DD-RSH-CAM gives B on Te's site in Mg3CdTe4 [P-43m] (an ordered alloy) a distance from the B atom to its nearest neighbour, Te (charge +2) of 2.27 Å, a displacement of the B atom from the lattice site (charge +2) of 2.11 Å, a distance from the B atom to its nearest neighbour, Cd (charge 0) of 2.43 Å, a displacement of the B atom from the lattice site (charge 0) of 0.04 Å, a distance from the B atom to its nearest neighbour, Cd (charge -1) of 2.27 Å and a displacement of the B atom from the lattice site (charge -1) of 0.08 Å.
r²SCAN+rVV10 predicts that wurtzite Al0.75Sc0.25N with 8.33% Mg and 8.33% Ti on the cation sublattice (stress-free, one Al28Sc12Ti4Mg4N48 SQS, most favourable unconstrained ferroelectric reversal path identified in a cell of 48 f.u.) has a volume per cation site (at the transition state) of 22.05 Å³, a c/a ratio (at the transition state) of 1.300 and a theoretical band gap (at the transition state) of 1.52 eV.
r2SCAN meta-GGA gives an O atom (bonded to 1 Ga and 2 Zn; 3.43 Å from the defect) at an O vacancy with one H 2.1 Å away (charge +1; as H on metal; the missing O was bonded to 3 Ga; the metals nearest to the vacant site are Ga at 1.9 Å, Ga at 2.2 Å, Ga at 2.4 Å, Zn at 2.6 Å and Zn at 2.7 Å) in amorphous GaZnO_x (Ga/Zn = 1/2) (remark: not checked against measurements; a learned potential made the glass; without the cell's charged background, about 0.2 eV higher per unit of positive charge; with the core hole its sign may differ) an initial-state O 1s binding-energy shift (relative to its element's mean in the defect-free film) of -0.16 eV and an initial-state O 1s binding-energy shift (relative to the same atom without the defect) of -0.04 eV.
rev-vdW-DF2 gives Ir(CO)2* dissociation into Ir(CO)* and CO* on Ir(100) (remark: this method puts whole depositions too far uphill) a reaction energy (each species adsorbed separately) of -0.19 eV.
DD-PBE0 on HSE06 geometries gives germanium on the silicon site neighboring carbon on the silicon site (GeSi–CSi) in β-Si3N4 [P63/m] (charge -1, spin 1/2, about C1 symmetry, nucleus: Si with 4 N at 1.73 to 1.75 Å, 2.71 Å from the atom with the most spin) a net spin on the atom (in its Voronoi cell) of 0.016 electrons.
r²SCAN+rVV10 predicts that the band of the torsion of OH bonded to Si (one mode per cell) at the reacting site after the step O-SiMe3* + ZrCl4 → O-ZrCl3* + SiMe3Cl (earlier: SiMe3(NMe2) binds at O-H and loses NMe2 as HNMe2) on alpha-cristobalite SiO2 (101) surface carrying 4.9 × 10¹⁴ single silanols/cm² (1.6 nm² supercell) (remark: not checked against measurements; the product may have lower forms) has an infrared intensity (per cell, field normal to the surface) of 2.9 km/mol.
LAK on r²SCAN geometries predicts that an In atom (neighbours O at 2.11, 2.14, 2.15, 2.27 and 2.35 Å; H at 1.93 Å; nearest metal In at 3.19 Å; 1.93 Å from the defect) at an O vacancy holding one H (charge +1; as H on metal; the missing O was bonded to 4 In; nearest metals In at 2.1 Å, In at 2.2 Å, In at 2.3 Å, In at 2.8 Å and In at 3.8 Å) in amorphous multicomponent oxide with In, Ga and Zn cations in a mole ratio of 4:1:1 (remark: such values missed their lab check, which had only other elements; a learned potential made the glass) has a quadrupole coupling C_Q of ¹¹⁵In of 238 MHz and a field-gradient asymmetry η of 0.45.
GGA-PBEsol gives Al diffusion along the coincidence interface of Rh(111) with β-Si3N4(0001) (domain-matched at 25:3 surface unit cells, 30° twist, Si3N4 carrying strains of 2% and 2%) (remark: the same calculation in r2SCAN missed its lab check; an idealized interface) a migration barrier of the pair of substitutional Al and a vacancy on Rh sites (along [-101]) of 1.94 eV, a migration barrier of the pair of substitutional Al and a vacancy on Rh sites (along [1-21]) of 1.94 eV, a migration barrier of the Al interstitial or interstitialcy (along [-101]) of 2.23 eV and a migration barrier of the Al interstitial or interstitialcy (along [1-21]) of 2.23 eV.
r²SCAN molecular dynamics predicts that one impact of a neutral 25 eV Kr atom on pristine monoclinic HfO2(-111) (along the normal, aimed 0.1 Å from the highest Hf atom, closest distance of the line 1.69 Å to O at the top and 0.10 Å to Hf 0.9 Å below the top, with the slab at 0 K, depths taken from the host's highest atom, positive beneath, negative above) (remark: the total energy wasn't well conserved; one trajectory, not a mean) has a gain in potential energy (at 58.7 fs) of 5.48 eV, a gain in potential energy (at 76.7 fs) of 7.16 eV, a gain in potential energy (at 94.4 fs) of 11.00 eV, a gain in potential energy (at 112.7 fs) of 12.80 eV, a gain in potential energy (at 155.2 fs) of 13.83 eV and a gain in potential energy (at 615.7 fs) of 5.59 eV.
PBE0-D3(BJ)/SMD//B3LYP-D4 predicts that HF2⁻ attack on a MoO2(OH)-OMoO2OH cluster representing MoO3 with Mo–O bond rupture in aqueous medium (6 additional explicit water molecules, 1 M etchant, pathway in which the metal first binds the incoming group) (remark: this method missed its lab check; the change with temperature is unreliable; the metal has fewer neighbors than in many solids, so may react far more easily than its film; the metal may hold too few waters; ωB97M-V's barriers on metals are below measured ones; forms with a further bridge, which can be much lower, were left out) has a log10 of the Eyring rate per bond in s⁻¹ (80 °C, 1 mol/L of etchant) of 8.4.
PBEsol on rescaled r²SCAN geometries predicts that carbon at an interstitial site (C_i) in Al2Pt [Fm-3m] (lowest-energy site, diamond reference for C) (remark: not checked against measurements; the lowest interstitial has a host atom off its site, which may take a high barrier to reach; in the undisturbed crystal it would dissolve less, bind to vacancies more strongly and perhaps move faster) has a solution energy (without zero-point energy) of 2.17 eV.
r2SCAN meta-GGA gives sulfur on the nitrogen site neighboring iron on the gallium site (SN–FeGa) in hexagonal GaN (defect charge 0, Cs point symmetry) a mean distance from S to 3 Ga neighbours (for the defect's S) of 2.234 Å and a net spin moment of 4 μB.